Calculated properties

Within ωB97M-V//r²SCAN+rVV10, the reaction O-GaEt2* → O-GaHEt* + CH2=CH2 (β-hydride elimination; following O-H* + GaEt3 → O-GaEt2* + C2H6; the grafted Ga is bonded to one O and one OH of the surface) on SiO2(101) surface (α-cristobalite) bearing 4.9 OH/nm² as single silanols (surface supercell of 1.63 nm²) (remark: not checked against measurements) is found to have an activation barrier of 2.22 eV and a reverse barrier (from the adsorbed products) of 0.88 eV.